DFT results

compound; space group; method; spin-splitting energy ΔE (VB) [meV]; k-linear spin-splitting coefficient of the valence band [eV Å]; energy separation of the spin-split conduction bands [meV]; linear spin-splitting coefficient of the conduction band [eV Å]
C₁₄H₁₃N₅O₅S; No. 2; r2SCAN+SOC; 0.00; 0.00; 0.00; 0.00